Simulation summary

According to r2SCAN ΔSCF on r2SCAN+rVV10 geometries, a W atom (in a molecule with no bond to the surface; bonded to 6 C) of intact adsorbed W(CO)6 on InGaZnO4 (amorphous, 6.9 surface OH per nm²) (at a coverage of 0.86/nm²) (remark: its lab check passed, but had no case like this; one small patch, and a learned potential made the glass; the surface is metastable, as it has a lower form; its calibration, in a metal, may not carry over; less sure for a transition metal in a compound) has a core-level W 4f7/2 binding energy (from the vacuum level of the adsorbate-free surface, calibrated to one measured line) of 36.92 eV.
According to r2SCAN ΔSCF, a W atom (bonded to 9 W at 2.68 to 3.21 Å and 1 Al at 2.78 Å; in the electrode's outer plane) in a stack of metal-insulator-metal structure with W(110) electrodes and an amorphous Al2O3 dielectric (remark: atoms' shifts narrowly missed their lab check; one small model of the interface; the stack has a lower, rebuilt form) has a core-level W 4f7/2 binding energy (from the Fermi level, calibrated to one measured line) of 30.82 eV and a core-level W 4f binding-energy shift (relative to the mean line inside the electrode) of -0.28 eV.
At the PBEsol ΔSCF on r2SCAN+rVV10 geometries level, a W atom (in Cl3H3N2W; bonded to N and 3 Cl, and to N of the surface) of the adsorbed product of the step N-WCl4* + N2H4 → N-WCl3(NHNH2)* + HCl (earlier: WCl5 binds at N-H and loses Cl as HCl) on β-Si3N4(0001) termination carrying 6.0 NH2 + 6.0 NH per nm² (at a coverage of 0.67/nm²) (remark: its lab check passed, but had no case like this; its calibration, in a metal, may not carry over; the product may have lower forms; about the mean of a spin-split line; less sure for a transition metal in a compound) shows a core-level W 4f7/2 binding energy (from the vacuum level of the adsorbate-free surface, calibrated to one measured line) of 36.76 eV.
At the r2SCAN ΔSCF on r2SCAN+rVV10 geometries level, a W atom (bonded to 5 Cl, and to 3 Rh of the surface) of intact adsorbed WCl5 on clean Rh(111) (at a coverage of 1.01/nm²) (remark: its lab check passed, but had no case like this; includes a rearrangement of the slab; may be in another magnetic state; its calibration, in a metal, may not carry over; at best metastable, as a reacted form is lower; less sure for a transition metal in a compound) shows a core-level W 4f7/2 binding energy (from the Fermi level, calibrated to one measured line) of 32.21 eV.